DFT results

1. nickel (space group #225), edge dislocation with Burgers vector 1/2⟨110⟩, Burgers vector 1/2⟨110⟩, line along ⟨112⟩, glide plane (111), dipole array with cores 22 Å apart: r2SCAN on RPBE geometries (remark: not checked against measurements) E_core + Eel per unit length of dislocation 0.961 eV/Å
2. silicon carbide (space group #186), (0001) Shockley partial with b = 1/3⟨1-100⟩ and 90° character, 4H polytype, Burgers vector 1/3⟨1-100⟩, line along ⟨11-20⟩, glide plane (0001), core structure: glide set, with the double-period reconstruction, dipole array with cores 19 Å apart: HSE06 on r2SCAN geometries (remark: not checked against measurements) average line energy of the C- and Si-terminated dislocation cores, sum of core, elastic strain and fault terms 1.375 eV/Å
3. zinc selenide (space group #216), 1/2⟨110⟩{001} edge dislocation, Burgers vector 1/2⟨110⟩, line along ⟨110⟩, glide plane (001), lowest core structure found, dipole array with cores 19 Å apart: r²SCAN (remark: not checked against measurements; the crystal between the cell's cores is strongly sheared) dislocation line energy (core + elastic), average of the Se and Zn cores 1.031 eV/Å, prelogarithmic energy factor 0.374 eV/Å, average excess volume per unit length of the Se-core and Zn-core dislocations 3.9 Å³/Å
4. aluminum arsenide (space group #216), 60° perfect dislocation, Burgers vector 1/2⟨110⟩, line along ⟨110⟩, glide plane (111), core structure: glide set, with a 5/7 ring and a single period, dipole array with cores 20 Å apart: HSE06 on r2SCAN geometries (remark: not checked against measurements) dislocation line energy (core + elastic), average of the Al and As cores 1.023 eV/Å